Calculated properties

* BiGeMg10 in #5: vdW-DF-C09 formation energy from the elements -0.05 eV/atom
* zirconium(IV) silicate in #150: MACE-MPA-0 (machine-learned potential) formation energy from the elements -3.05 eV/atom; vs experiment: ZrSiO4 (zircon, I41/amd): formation enthalpy -2033.4 kJ/mol
* Cr3Li2NbO8 in #9: PBE+U formation energy from the elements -2.58 eV/atom
* CaHgOS in P63mc: r2SCAN meta-GGA formation energy from the elements -1.58 eV/atom
* Gd4CoIn in F-43m: PBE+U formation energy from the elements -0.25 eV/atom
* Al4Co in #139: PET-OMat-S (machine-learned potential) formation energy from the elements -0.22 eV/atom; vs experiment: Al4Co (γ): formation enthalpy -161 kJ/mol, or -0.334 eV/atom
* Li4ClI3 in P3m1: PBE+D3(BJ) formation energy from the elements -1.54 eV/atom
* GeS2Sb2Te2 in #160: PET-OMAD-S (machine-learned potential) (remark: doubtful: it includes the strain energy of another functional's geometry) formation energy from the elements -0.12 eV/atom
* Mn2NiGaN in P4/mmm: DFT-LDA (remark: doubtful: it includes the strain energy of another functional's geometry) formation energy from the elements -0.42 eV/atom
* AlAs6GaIn4 in #8: PBEsol+D3(BJ) (remark: doubtful: it includes the strain energy of another functional's geometry) formation energy from the elements -0.17 eV/atom
* Ti2SiGe3 in C2221: DFT (PBE) formation energy from the elements -0.42 eV/atom
* YCrB4 in Pbam: DFT (PBE) formation energy from the elements -0.67 eV/atom
* LiRbTe2 in #194: MACE-MPA-0 (machine-learned potential) formation energy from the elements -0.72 eV/atom
* ScInAlN3 in P-3m1: PET-OMAD-S (machine-learned potential) formation energy from the elements -1.02 eV/atom
* NbO7ScSr3 in #107: DFT (PBEsol) formation energy from the elements -3.11 eV/atom
* S3Se3Sn2Ti in #156: PET-OMat-S+D3(BJ) (machine-learned potential) formation energy from the elements -0.69 eV/atom